Calculated properties

clean Ru(0001) compared with amorphous HfO2 with an OH density of 6.7 nm⁻², initial uptake of trichloro(cyclopentadienyl)hafnium after the inhibitor (dimethylamino)trimethylsilane (100 Pa; a layer with a one-molecule gap in each cell wherever it stays), precursor partial pressure 10 Pa
functional: transition-state theory on optB88-vdW//r²SCAN+rVV10 (no better than guessing on published processes)
remark: r2SCAN+rVV10 missed its lab check on sticking probabilities; first steps on ideal surfaces, not a film's selectivity; one patch of a glass that a learned potential made; this approach missed its lab check on selectivity; uptake on HfO2 is rough; uptake on Ru(0001) may be too high
log10 of the uptake rate on Ru(0001) over that on HfO2 (250 °C): 3.3